First-principles data

DFT-LDA gives rutile-structured TiO2 with 2 aluminum substituted for titanium and 1 missing oxygen atom per 8 formula units (most stable of the arrangements considered, (100) epilayer, +2% equibiaxial strain, symmetry P1, directions of the ideal rutile lattice, one domain at 0 K, strain held constant) (remark: the same calculation in r2SCAN+rVV10 missed its lab check; undoped rutile TiO2 comes out much too soft) a smallest principal component of the static permittivity tensor of 28.8, a second-largest principal static dielectric constant of 31.7 and a largest principal component of the total (electronic + ionic) static dielectric tensor of 89.9.
r2SCAN+rVV10 with PBEsol's Born charges and ε∞ predicts that perovskite CaTiO3 (stress-free, space group Pnma, pseudocubic axes a ≤ b ≤ c, single domain at 0 K and fixed strain) (remark: this method missed its lab check; a very soft mode makes the permittivity uncertain along one axis; functionals disagree over twofold along one direction; the soft mode is very sensitive to the pseudopotentials; r2SCAN+rVV10 overestimates undoped CaTiO3's permittivity) has a smallest principal component of the static permittivity tensor of 287, a second-largest principal static dielectric constant of 481 and a largest principal component of the total (electronic + ionic) static dielectric tensor of 710.
DFT (PBEsol) gives the perovskite phase of SrTiO3 ((110) film biaxially strained by -0.5%, space group P1, axes apc ≤ bpc, single-domain state at 0 K, mechanically clamped) (remark: the same calculation in r2SCAN+rVV10 missed its lab check; a very soft mode makes the permittivity uncertain normal to the film; functionals disagree on whether it's polar; the cell is polar, so this may be a frozen ferroelectric's response; its symmetry isn't settled; omits the quantum motion that keeps real SrTiO3 non-polar) a smallest principal component of the static permittivity tensor of 270, a second-largest principal static dielectric constant of 820 and a largest principal component of the total (electronic + ionic) static dielectric tensor of 1080.
DFT-LDA gives the perovskite phase of LaLuO3 (monodomain P21/m phase under +1% (001) epitaxial strain, pseudocubic axes chosen so that a ≤ b, 0 K, lattice vectors fixed) (remark: not checked against measurements) a smallest principal component of the static permittivity tensor of 25.1, a second-largest principal static dielectric constant of 30.1 and a largest principal component of the total (electronic + ionic) static dielectric tensor of 35.9.
DFT-LDA gives perovskite SrTiO3:Ba (3 Ba_Sr per 4 f.u.) (lowest arrangement found, (110) film at 0% biaxial strain, space group Pm, pseudocubic axes a ≤ b, single domain at 0 K and fixed strain) (remark: the same calculation in r2SCAN+rVV10 missed its lab check; for one orientation of the dopants; the cell is polar, so this may be a frozen ferroelectric's response; omits the quantum motion that keeps real SrTiO3 non-polar) a smallest principal component of the static permittivity tensor of 76.7, a second-largest principal static dielectric constant of 158 and a largest principal component of the total (electronic + ionic) static dielectric tensor of 160.
DFT (PBEsol) predicts that a rutile cell of 8 TiO2 formula units with 1 Ti replaced with Al and 1 H inserted interstitially (lowest-energy configuration found, (110) film under +2% biaxial strain, space group P1, ideal rutile axes with a ≤ b, single domain, constant strain, 0 K) (remark: the same calculation in r2SCAN+rVV10 missed its lab check; the cell is polar, so this may be a frozen ferroelectric's response; undoped rutile TiO2 comes out much too soft) has a smallest principal component of the static permittivity tensor of 70.6, a second-largest principal static dielectric constant of 104 and a largest principal component of the total (electronic + ionic) static dielectric tensor of 232.
DFT (PBEsol) predicts that (La, Al) co-substituted perovskite SrTiO3 (1 La on Sr sites and 1 Al on Ti sites per 4 formula units) (lowest arrangement found, (110) film clamped to the lattice of SrRuO3, space group P1, pseudocubic axes a ≤ b, single domain at 0 K and fixed strain) (remark: the same calculation in r2SCAN+rVV10 missed its lab check; functionals disagree on how polar it is; for one orientation of the dopants; the cell is polar, so this may be a frozen ferroelectric's response; omits the quantum motion that keeps real SrTiO3 non-polar) has a smallest principal component of the static permittivity tensor of 81.2, a second-largest principal static dielectric constant of 113 and a largest principal component of the total (electronic + ionic) static dielectric tensor of 171.
DFT (PBEsol) predicts that the anatase polymorph of TiO2 with 1 Sr and 2 Ta incorporated substitutionally at Ti sites for every 16 formula units (lowest-energy configuration found, relaxed to zero stress, space group C2, parent anatase axes with a ≤ b, single domain at 0 K and constant strain) (remark: the same calculation in r2SCAN+rVV10 missed its lab check) has a smallest principal component of the static permittivity tensor of 27.2, a second-largest principal static dielectric constant of 50.9 and a largest principal component of the total (electronic + ionic) static dielectric tensor of 54.6.